First-principles data

Formula; Space group; Functional; Result
SrCu3Al2 intermetallic; Cmcm; r²SCAN; "PDOS(E_F) of strontium 4d orbitals per eV per atom of Sr 0.66; PDOS(E_F) of copper 3d orbitals per eV per atom of Cu 0.095; PDOS(E_F) of aluminum 3p orbitals per eV per atom of Al 0.46"
Sc4SnSbO; Cmcm; r²SCAN; "PDOS(E_F) of scandium 3d orbitals per eV per atom of Sc 0.95; PDOS(E_F) of tin 5s orbitals per eV per atom of Sn 0.003; PDOS(E_F) of tin 5p orbitals per eV per atom of Sn 0.11; PDOS(E_F) of antimony 5s orbitals per eV per atom of Sb 0.003; PDOS(E_F) of antimony 5p orbitals per eV per atom of Sb 0.067; PDOS(E_F) of oxygen 2p orbitals per eV per atom of O 0.031"
chromium iron phosphide (Cr3FeP4); Pm; r²SCAN; "PDOS(E_F) of chromium 3d orbitals per eV per atom of Cr 0.47; PDOS(E_F) of iron 3d orbitals per eV per atom of Fe 0.69; PDOS(E_F) of phosphorus 3p orbitals per eV per atom of P 0.11"
Ba4Au3Sn; Pmm2; r²SCAN; "PDOS(E_F) of barium 5d orbitals per eV per atom of Ba 0.71; PDOS(E_F) of gold 5d orbitals per eV per atom of Au 0.043; PDOS(E_F) of tin 5s orbitals per eV per atom of Sn 0.017; PDOS(E_F) of tin 5p orbitals per eV per atom of Sn 0.96"
Fe2Ni intermetallic; C2/m; r²SCAN; "PDOS(E_F) of iron 3d orbitals per eV per atom of Fe 0.54; PDOS(E_F) of nickel 3d orbitals per eV per atom of Ni 0.99"
Zr6CuIn2 intermetallic; P-62m; r²SCAN; "PDOS(E_F) of zirconium 4d orbitals per eV per atom of Zr 1.22; PDOS(E_F) of copper 3d orbitals per eV per atom of Cu 0.16; PDOS(E_F) of indium 5s orbitals per eV per atom of In 0.022; PDOS(E_F) of indium 5p orbitals per eV per atom of In 0.37"
CaScAs; P4/nmm; r²SCAN; "PDOS(E_F) of calcium 3d orbitals per eV per atom of Ca 0.17; PDOS(E_F) of scandium 3d orbitals per eV per atom of Sc 0.54; PDOS(E_F) of arsenic 4s orbitals per eV per atom of As 0.008; PDOS(E_F) of arsenic 4p orbitals per eV per atom of As 0.081"
La2PtAu intermetallic; Pmc21; r²SCAN; "PDOS(E_F) of lanthanum 5d orbitals per eV per atom of La 1.09; PDOS(E_F) of lanthanum 4f orbitals per eV per atom of La 0.11; PDOS(E_F) of platinum 5d orbitals per eV per atom of Pt 0.13; PDOS(E_F) of gold 5d orbitals per eV per atom of Au 0.055"
Sc13Co2 intermetallic; P-1; r²SCAN; "PDOS(E_F) of scandium 3d orbitals per eV per atom of Sc 0.85; PDOS(E_F) of cobalt 3d orbitals per eV per atom of Co 0.34"
lanthanum manganese germanide (La3Mn2Ge7); Cmmm; r²SCAN; "PDOS(E_F) of lanthanum 5d orbitals per eV per atom of La 0.61; PDOS(E_F) of lanthanum 4f orbitals per eV per atom of La 0.12; PDOS(E_F) of manganese 3d orbitals per eV per atom of Mn 0.86; PDOS(E_F) of germanium 4s orbitals per eV per atom of Ge 0.062; PDOS(E_F) of germanium 4p orbitals per eV per atom of Ge 0.36"
MnNiPtAl; F-43m; r²SCAN; "PDOS(E_F) of manganese 3d orbitals per eV per atom of Mn 0.26; PDOS(E_F) of nickel 3d orbitals per eV per atom of Ni 1.12; PDOS(E_F) of platinum 5d orbitals per eV per atom of Pt 0.37; PDOS(E_F) of aluminum 3p orbitals per eV per atom of Al 0.37"
ZnGa6Al2; P-6m2; r²SCAN; "PDOS(E_F) of zinc 3d orbitals per eV per atom of Zn 0.010; PDOS(E_F) of gallium 4s orbitals per eV per atom of Ga 0.12; PDOS(E_F) of gallium 4p orbitals per eV per atom of Ga 0.29; PDOS(E_F) of aluminum 3p orbitals per eV per atom of Al 0.26"
V2CrFe intermetallic; P4/mmm; r²SCAN; "PDOS(E_F) of vanadium 3d orbitals per eV per atom of V 0.52; PDOS(E_F) of chromium 3d orbitals per eV per atom of Cr 0.22; PDOS(E_F) of iron 3d orbitals per eV per atom of Fe 0.22"
Zn6InGa6 intermetallic; Immm; r²SCAN; "PDOS(E_F) of zinc 3d orbitals per eV per atom of Zn 0.013; PDOS(E_F) of indium 5s orbitals per eV per atom of In 0.15; PDOS(E_F) of indium 5p orbitals per eV per atom of In 0.19; PDOS(E_F) of gallium 4s orbitals per eV per atom of Ga 0.11; PDOS(E_F) of gallium 4p orbitals per eV per atom of Ga 0.33"
La5Sn3; P63/mcm; r²SCAN; "PDOS(E_F) of lanthanum 5d orbitals per eV per atom of La 0.73; PDOS(E_F) of lanthanum 4f orbitals per eV per atom of La 0.055; PDOS(E_F) of tin 5s orbitals per eV per atom of Sn 0.005; PDOS(E_F) of tin 5p orbitals per eV per atom of Sn 0.10"
Ti3VNi2 intermetallic; Pmma; r²SCAN; "PDOS(E_F) of titanium 3d orbitals per eV per atom of Ti 0.97; PDOS(E_F) of vanadium 3d orbitals per eV per atom of V 0.63; PDOS(E_F) of nickel 3d orbitals per eV per atom of Ni 0.44"
LaNiRhGaSn; P4/nmm; r²SCAN; "PDOS(E_F) of lanthanum 5d orbitals per eV per atom of La 0.90; PDOS(E_F) of lanthanum 4f orbitals per eV per atom of La 0.089; PDOS(E_F) of nickel 3d orbitals per eV per atom of Ni 0.57; PDOS(E_F) of rhodium 4d orbitals per eV per atom of Rh 0.41; PDOS(E_F) of gallium 4s orbitals per eV per atom of Ga 0.029; PDOS(E_F) of gallium 4p orbitals per eV per atom of Ga 0.66"
Sc5Rh4Ag; P4/mmm; r²SCAN; "PDOS(E_F) of scandium 3d orbitals per eV per atom of Sc 0.36; PDOS(E_F) of rhodium 4d orbitals per eV per atom of Rh 0.20; PDOS(E_F) of silver 4d orbitals per eV per atom of Ag 0.060"
yttrium magnesium ruthenium carbide (Y2MgRuC); P4/mmm; r²SCAN; "PDOS(E_F) of yttrium 4d orbitals per eV per atom of Y 0.40; PDOS(E_F) of ruthenium 4d orbitals per eV per atom of Ru 0.26; PDOS(E_F) of carbon 2p orbitals per eV per atom of C 0.060"
lanthanum cobalt indium germanide (La7Co4InGe12); P4/m; r²SCAN; PDOS(E_F) of germanium 4p orbitals per eV per atom of Ge 0.20
La6Mg5In intermetallic; Cmmm; r²SCAN; "PDOS(E_F) of lanthanum 5d orbitals per eV per atom of La 1.66; PDOS(E_F) of lanthanum 4f orbitals per eV per atom of La 0.13; PDOS(E_F) of indium 5s orbitals per eV per atom of In 0.024; PDOS(E_F) of indium 5p orbitals per eV per atom of In 0.86"
scandium ruthenium arsenide (ScRuAs); P-62m; r²SCAN; "PDOS(E_F) of scandium 3d orbitals per eV per atom of Sc 0.36; PDOS(E_F) of ruthenium 4d orbitals per eV per atom of Ru 0.42; PDOS(E_F) of arsenic 4s orbitals per eV per atom of As 0.012; PDOS(E_F) of arsenic 4p orbitals per eV per atom of As 0.083"
calcium indium oxide (Ca6In2O); Fm-3m; r²SCAN; "PDOS(E_F) of calcium 3d orbitals per eV per atom of Ca 0.36; PDOS(E_F) of indium 5s orbitals per eV per atom of In 0.010; PDOS(E_F) of indium 5p orbitals per eV per atom of In 1.00; PDOS(E_F) of oxygen 2p orbitals per eV per atom of O 0.006"
Hf4ZnC2As; P-6m2; r²SCAN; "PDOS(E_F) of hafnium 5d orbitals per eV per atom of Hf 0.72; PDOS(E_F) of zinc 3d orbitals per eV per atom of Zn 0.026; PDOS(E_F) of carbon 2p orbitals per eV per atom of C 0.12; PDOS(E_F) of arsenic 4s orbitals per eV per atom of As 0.010; PDOS(E_F) of arsenic 4p orbitals per eV per atom of As 0.34"